DFT results

interstitial C at the Σ9 (221)[1-10] symmetric tilt grain boundary in fluorite CoSi2, most stable site, solute coverage of 1 atom per 1.27 nm²; r²SCAN; r_min(C–Si) measured from the solute 1.83 Å; r_min(C–Co) measured from the solute 1.89 Å; net Bader charge of the C solute -2.35 e; Voronoi volume of the C solute 12.0 Å³
Si-site C at the commensurate tetragonal WSi2(110)/TiN(111) heterointerface, Ti-terminated on the TiN side, lowest-energy site, one solute atom per 0.71 nm², 4:9 surface unit cell match, twist angle 0.2°, TiN strain 1.2% and 0.4%; r²SCAN (remark: an idealized interface, with no sites tried inside the TiN); r_min(C–Si) measured from the solute 1.88 Å; r_min(C–Ti) measured from the solute 2.18 Å; r_min(C–W) measured from the solute 2.39 Å; net Bader charge of the C solute -1.99 e; Voronoi volume of the C solute 12.4 Å³